First-principles data

compound, case, functional, remark, surface-modification-induced change in vacuum level relative to the electrostatic potential at the slab center [eV]
NH2-functionalized reconstructed α-cristobalite SiO2(101) after adsorbing 0.6 HCl per square nanometre, 1.63 nm² cell, RPBE//r2SCAN+rVV10, "the surface is metastable, as it has a lower form", 1.00